{"formula": "monoclinic CsTbP4O12 (100)", "sg": "P2_1", "case": "top layer O, then O and P, from the bulk band edges", "xc": "HSE", "remark": "4f levels left out", "electron affinity [eV]": 2.2}
{"formula": "tetragonal ZnAl2GeN4 (110)", "sg": "I-42m", "case": "top layer ZnGeN2, then N, from the bulk band edges", "xc": "HSE", "electron affinity [eV]": 2.7}
{"formula": "KScMo2O8", "sg": "P-3m1", "case": "(0001) surface, ending in half a plane of KO2 over Mo, from the bulk band edges", "xc": "r²SCAN", "electron affinity [eV]": 2.9}
{"formula": "rhombohedral CoMoF6 (0001)", "sg": "R-3", "case": "top layer 3 F, then Mo, from the bulk band edges", "xc": "r²SCAN+U", "electron affinity [eV]": 6.2}
{"formula": "triclinic BOS (01-1)", "sg": "P1", "case": "top layer 2 S, then 2 B, from the bulk band edges", "xc": "r²SCAN+rVV10", "electron affinity [eV]": 4.4}
{"formula": "tetragonal CaWO4 (101)", "sg": "I4_1/a", "case": "top layer CaO, then O, from the bulk band edges", "xc": "r²SCAN", "electron affinity [eV]": 1.8}
{"formula": "MgSc2O4", "sg": "Fd-3m", "case": "(100) surface, ending in half a plane of Mg over Sc2O4, from the bulk band edges", "xc": "r²SCAN", "electron affinity [eV]": 1.7}
{"formula": "monoclinic Sr2Ti6O13 (001)", "sg": "C2/m", "case": "top layer Sr (out of SrTi), then O, from the bulk band edges", "xc": "r²SCAN+U", "electron affinity [eV]": 1.9}
{"formula": "skutterudite IrP3", "sg": "Im-3", "case": "(110) surface, ending in half a plane of P over 2 P, from the bulk band edges", "xc": "HSE", "electron affinity [eV]": 3.8}
{"formula": "tetragonal SrAgTeF (102)", "sg": "P4/nmm", "case": "top layer AgF, then Te, from the bulk band edges", "xc": "HSE", "electron affinity [eV]": 2.4}
{"formula": "Ti2Ru3As2", "sg": "R3m", "case": "(10-11) surface, ending in half a plane of As over Ru, Ti, Ru, As and Ru, from the bulk band edges", "xc": "r²SCAN", "electron affinity [eV]": 3.5}
{"formula": "tetragonal Lu2MoO6 (101)", "sg": "I-42m", "case": "top layer LuO, then O, from the bulk band edges", "xc": "r²SCAN", "electron affinity [eV]": 3.4}
{"formula": "Be2Ge2As3P", "sg": "C2", "case": "(11-1) surface, ending in GeAs over BeAs, from the bulk band edges", "xc": "r²SCAN", "electron affinity [eV]": 4.3}
{"formula": "CdSiP2", "sg": "I-42d", "case": "(001) surface, ending in half a plane of P over CdSi, from the bulk band edges", "xc": "r²SCAN", "electron affinity [eV]": 4.3}
{"formula": "TaBO4", "sg": "I41/amd", "case": "(110) surface, ending in 2 O over TaB, from the bulk band edges", "xc": "r²SCAN", "electron affinity [eV]": 4.5}
{"formula": "orthorhombic Pt3V2S8 (110)", "sg": "Pbam", "case": "top layer Pt, then S, S and V, from the bulk band edges", "xc": "r²SCAN", "electron affinity [eV]": 5.2}